DFT results

Co5 Cu1 (Pm) was studied in r2SCAN meta-GGA, where its lattice constant a equals 2.477 Å, its lattice constant b equals 4.037 Å, its lattice constant c equals 6.598 Å, its density equals 9.182 g/cm³, its mean distance to the nearest neighbour equals 2.455 Å and its mean distance from Cu to its 12 nearest neighbours equals 2.493 Å.

Within r2SCAN+D3(BJ), Sr2Mg4InGe3 (P-4m2) is found to have a density of states within about 0.4 eV of the Fermi level of 0.231 states/eV per atom.

Cd substituting for Au (6-fold site) in Ni2AuIn2 (P3m1) (1 in 6) was studied in PET-OMat-S (machine-learned potential), where its substitution energy equals -0.08 eV.

A $\mathrm{Cu_{Au}}$ center (5-fold site) in Al4 Au2 Si1 Y1 (P4/nmm) (1 in 8) was studied in HSE06 hybrid DFT, where its density of states within about 0.4 eV of the Fermi level equals 0.181 states/eV per atom.

Ag2 Al1 Cu2 Ga1 Ti2 (P-4m2) was studied in GGA-PBEsol (remark: doubtful: the cells may differ in a second way, such as a distortion that only some of them made, so their differences needn't come from the stated change), where its density of states within about 0.4 eV of the Fermi level equals 0.566 states/eV per atom.

A $\mathrm{v_{Pt}}$ (q = 0) center in Pt1 Rh1 Y1 (Imma) (36-atom cell, from the pure elements) was studied in r2SCAN meta-GGA, where its formation energy equals 3.04 eV.

Within GGA-PBEsol, the (001) surface of Pt8PdCu2 (C2/m) (11.8 Å film) is found to have a density of states within about 0.2 eV of the Fermi level of 1.314 states/eV per atom.

a Bi1 In2 P1(1 1 0) slab (I-42d) (8.9 Å film) was studied in PET-OMat-S+D3(BJ) (machine-learned potential), where its surface energy equals 0.55 J/m².

Ni substituting for Rh in IrRhZnAl (F-43m) (1 in 8) was studied in GGA-PBEsol, where its density of states within about 0.4 eV of the Fermi level equals 0.287 states/eV per atom.

Within r2SCAN meta-GGA, a B1 Nb1 V1(1 0 0) slab (I4/mmm) (6.6 Å film) is found to have a computed band gap of 0.00 eV.

A $\mathrm{As_{Nb}}$ center in Au1 Nb3 (Pm-3n) (1 in 24) was studied in SOGGA11, where its density of states within about 0.4 eV of the Fermi level equals 1.056 states/eV per atom.

a Cl5 Fr2 O1 Ta1(1 0 0) slab (I4mm) (14.2 Å film) was studied in SOGGA, where its electron affinity equals 3.83 eV.